Calculated properties

Q: What does HSE06 ΔSCF on r2SCAN geometries give for the S-O pair (S_O–Oᵢ) in m-hafnium oxide (charge -2, on the O site with 3 Hf at 2.04 to 2.14 Å, atom: O with 3 Hf at 2.10 to 2.18 Å, 4 O at 2.35 to 2.62 Å and 1 S at 2.70 Å, part of the defect) (remark: such values missed their lab check)?
A: The core-level O 1s binding-energy shift (relative to the mean over O's sites in the perfect crystal) is -1.50 eV.

Task: estimate the LAK on r2SCAN geometries result for an O atom (bonded to 3 In; 2.70 Å from the defect) at an O vacancy holding one H (charge +1; as H on metal; the missing O was bonded to 4 In; nearest metals In at 2.1 Å, In at 2.2 Å, In at 2.3 Å, In at 3.0 Å and Ga at 3.3 Å) in amorphous In-Ga mixed oxide with a molar In-to-Ga ratio of 3:1 (remark: such values missed their lab check; a learned potential made the glass).
Answer: quadrupole coupling C_Q of ¹⁷O 4.62 MHz

Task: estimate the detailed balance with unit sticking on r2SCAN+rVV10//rev-vdW-DF2 result for SiBr4 adsorbed on Si-terminated HfSi(210) (axes b < c < a) (remark: the same calculation in rev-vdW-DF2 missed its lab check on binding energies).
Answer: log10 of the desorption rate constant in s⁻¹ (200 °C) 7.6, log10 of the desorption rate constant in s⁻¹ (300 °C) 9.0 and log10 of the desorption rate constant in s⁻¹ (400 °C) 10.0

Task: estimate the rev-vdW-DF2 result for the reaction IrO(hfac)* → Ir(hfac)* + O* on Ir(111) (hfac: hexafluoroacetylacetonate).
Answer: Ir-O distance in the transition state (breaking bond) 2.47 Å, magnitude of the transition state's imaginary frequency (rigid slab) 139 cm-1, net Bader charge on the adsorbate in the transition state -0.66 e and zero-point correction to the forward barrier 0.02 eV

Q: What does PBE0-D3(BJ)/SMD//B3LYP-D4 give for hydrolysis of Si(OSiH₃)₂(OCH₃)–OSiH₃ (a cluster mimicking SiO₂) at the Si–O bond promoted by H₃PO₄(aq) (3 further explicit waters, etchant at 1 mol/L, associative path) (remark: this method missed its lab check)?
A: The Gibbs energy of the reactant complex relative to the separated reactants (25 °C) is 15.1 kJ/mol, the Gibbs energy of the first transition state relative to the separated reactants (Si-O forms, 25 °C) is 75.6 kJ/mol, the Gibbs energy of the first intermediate relative to the separated reactants (adduct, 25 °C) is 71.6 kJ/mol, the Gibbs energy of the second transition state relative to the separated reactants (H transfer, 25 °C) is 87.2 kJ/mol, the Gibbs energy of the second intermediate relative to the separated reactants (adduct, 25 °C) is 87.9 kJ/mol and the Gibbs energy of the third transition state relative to the separated reactants (H transfer, 25 °C) is 89.1 kJ/mol.

Task: estimate the r2SCAN meta-GGA result for the Sc-C pair (Sc_Si–Cᵢ) in 4H-silicon carbide (space group No. 186) (4H polytype, charge +1, Cs symmetry, local vibrational mode: the only one, mainly a stretch of C-C).
Answer: isotope shift of the harmonic wavenumber (¹³C in place of ¹²C at the defect's C) -33.5 cm-1 and isotope shift of the harmonic wavenumber (¹³C in place of ¹²C at a C 1.26 Å from the defect's C) -34.7 cm-1

Task: estimate the r2SCAN+rVV10 result for atomic F adsorbed on bare β-Ga2O3(010) (coverage 0.73 per nm²) (remark: not checked against measurements; the gap nearly closes, so it's sensitive to the cell and method; the surface is metastable, as it has a lower form).
Answer: adsorption energy (negative if bound) -4.02 eV and adsorption energy (against half a free F2 molecule) -3.16 eV

Q: What does r2SCAN meta-GGA give for wurtzite AlN with Y on 41.7% of the cation sites (stress-free, one quasi-random Al28Y20N48 cell, lowest unconstrained path found for polarization reversal in 48 formula units) (remark: not checked against measurements)?
A: The switching barrier is 28.8 meV per formula unit.